Calculated properties

* hydroxylated anatase TiO$_2$(001) at a terminal OH coverage of 4.7 nm⁻², Cl atom (bonded to Si, and to Ti of the surface; accepting an H bond from O; one of 2 alike) of intact adsorbed Si(nPr)Cl3, areal coverage of 0.78 per square nanometer: PBEsol ΔSCF on r2SCAN+rVV10 geometries (remark: its lab check passed, but had no case like this; the real surface's full reconstruction is left out) core-level Cl 2p3/2 binding energy (from the vacuum level of the adsorbate-free surface, calibrated to one measured line) 204.43 eV